## triclinic BaAl₂SiS₆ in P1, No. 1
r2SCAN results
static permittivity: 12

## α-Ba₂ZrF₈
r2SCAN results
static permittivity: 10

## alpha-Li₃AlH₆
r2SCAN results
static permittivity: 9

## Ca6Co(CN2)2N3 in P21212
r2SCAN and PBEsol+U results
static permittivity: 14

## monoclinic C₆H₁₅NO₈ in P2₁, No. 4
r2SCAN and r2SCAN+rVV10 results
static permittivity: 4

## rhombohedral La₆IrO₁₂ in R3̄, No. 148
r2SCAN and HSE06 results
static permittivity: 22

## monoclinic MnZrS₃ in P2₁/m, No. 11
r2SCAN and PBEsol+U results
static permittivity: 20

## Al2GeS in I-42d
r2SCAN results
static permittivity: 12

## orthorhombic ZnGaON in Pca2₁, No. 29
r2SCAN results
static permittivity: 10

## α-Cu₂V₂O₇
PBEsol+U results
static permittivity: 14

## monoclinic Cr₂VS₄ in Cm, No. 8
r2SCAN and HSE06 results
static permittivity: 15

## Sr4Al6O12Se in I-43m
r2SCAN results
static permittivity: 9

## CaSn(PO4)2 in C2/c
r2SCAN results
static permittivity: 9

## orthorhombic Al₃O₃N in Pnma, No. 62
r2SCAN results
static permittivity: 10

## Y2Au5F21 in P2/c
r2SCAN results
remark: has imaginary modes
static permittivity: 6

## BaPd(PO4)2 in C2/m
r2SCAN results
static permittivity: 10